First-principles data

When an I atom (in I3Ti; bonded to Ti, and to 2 Hf of the surface) of reacted TiI4 (split into I3Ti (on Hf and O) and I (on Hf)) on bare (-111) surface of monoclinic HfO2 (surface concentration Γ = 0.76 nm⁻²) is calculated with HSE06 ΔSCF on r²SCAN+rVV10 geometries (remark: not checked against measurements; other products may be lower), the core-level I 3d5/2 binding-energy shift (relative to I bonded to Ti in gaseous titanium tetraiodide) is -1.37 eV.